TiIn in P4/mmm by GGA-PBEsol => 300 K lattice-scattering resistivity in the basal plane 13.08 micro-ohm cm, 300 K lattice-scattering resistivity along c 30.32 micro-ohm cm, λep 0.244, conduction-electron mean free path at 300 K 7.616 nm
RuSiY in P4/nmm by r2SCAN meta-GGA => 300 K lattice-scattering resistivity in the basal plane 42.80 micro-ohm cm, 300 K lattice-scattering resistivity along c 41.79 micro-ohm cm, λep 0.411, conduction-electron mean free path at 300 K 4.028 nm
AgNbZn2 in P4/mmm, lattice fixed to that of NbAu2Ag by r2SCAN meta-GGA => 300 K lattice-scattering resistivity in the basal plane 18.54 micro-ohm cm, 300 K lattice-scattering resistivity along c 32.93 micro-ohm cm, λep 0.503, conduction-electron mean free path at 300 K 6.296 nm
NNbV in P31m by r2SCAN meta-GGA => 300 K lattice-scattering resistivity in the basal plane 43.53 micro-ohm cm, 300 K lattice-scattering resistivity along c 34.49 micro-ohm cm, λep 0.419, conduction-electron mean free path at 300 K 4.277 nm